Calculated properties

## VFe3O7 in R3, no. 146
r2SCAN+U results
largest atomic moment: 3.85 μB
magnetisation: 0.00 T
lead of parallel spins over the best other order: -162 meV per magnetic atom

## In2Ag5La in P21/m, no. 11
r2SCAN results
formation energy: -0.22 eV per atom

## Au2SbI in I41/amd, no. 141
r2SCAN+rVV10 results
density: 9.15 g/cm³
energy above competing phases: 117 meV/atom
cohesive energy: 2.99 eV/atom

## Pt4Si in P4/mmm, no. 123
r2SCAN results
formation energy: -0.47 eV per atom

## ZnPd2Ni in P4/mmm, no. 123
r2SCAN results
net magnetic moment: 0.00 μB per atom

## MoV3O6 in Ia-3, no. 206
r2SCAN+U results
gain of a non-collinear order over the lowest collinear one: 0.5 meV per magnetic atom
gain of a non-collinear order with the crystal held: 1.6 meV per magnetic atom
gain of a non-coplanar order over the lowest flat or collinear one: 0.0 meV per magnetic atom
gain of the lowest order found, collinear or not, over the try's own: 1.7 meV per magnetic atom
angle between the nearest spins that lie on no one line: 143 °
net moment per magnetic atom with spins free to turn: 0.00 μB

## IrNi3O6 in R3, no. 146
r2SCAN+U results
formation energy: -1.07 eV per atom

## Be2SiC2 in P-4m2, no. 115
r2SCAN+rVV10 results
net magnetic moment: 0.00 μB per atom

## Nb3V2Te4 in Cm
r2SCAN results
shear modulus: 29 GPa
Young's modulus: 73 GPa

## IrSc2O6 in P321, no. 150
r2SCAN results
largest atomic moment: 1.14 μB
magnetisation: 0.00 T
lead of parallel spins over the best other order: -54 meV per magnetic atom

## Lu5B9O21 in P2/c
HSE06 results
computed least direct gap: 6.74 eV

## Sc2Fe4O9 in R-3c, no. 167
r2SCAN+U results
largest atomic moment: 4.02 μB
magnetisation: 0.00 T
lead of parallel spins over the best other order: -209 meV per magnetic atom

## Ti5Ga2N3 in R-3m, no. 166
r2SCAN results
volume: 12.2 Å³ per atom

## WMn2ZnO6 in R3, no. 146
r2SCAN+U+rVV10 results
largest atomic moment: 4.16 μB
magnetisation: 0.00 T
lead of parallel spins over the best other order: -21.3 meV per magnetic atom

## AlPt4IrSc2B2 in P4/mbm, no. 127
r2SCAN results
bulk modulus: 220 GPa

## Mg3YN3 in P63/mmc, no. 194
r2SCAN results
density: 3.68 g/cm³
cohesive energy: 4.54 eV/atom